DFT results

Formula & Case & Functional & Remark & Initial-state ΔBE(Zn 1s) vs. the Zn mean in the defect-free film [eV] & Zn 1s binding energy shift without final-state effects, relative to the same atom in the absence of the defect [eV] \\
\hline
amorphous gallium zinc oxide with an atomic Ga:Zn ratio of 1:1 & Zn atom (neighbours O at 1.97, 2.03 and 2.14 Å; H at 1.55 Å; nearest metal Ga at 2.90 Å; 1.55 Å from the defect) at interstitial H (charge -1; as H on metal; nearest metals Zn at 1.6 Å, Zn at 2.2 Å, Zn at 2.4 Å, Zn at 2.8 Å and Ga at 2.8 Å) & r²SCAN & not checked against measurements; a learned potential made the glass; usually not the lowest form at this charge; includes a lasting rearrangement of the glass; without the cell's charged background, about 0.2 eV higher per unit of positive charge; with the core hole its sign may differ & 0.72 & 0.46 \\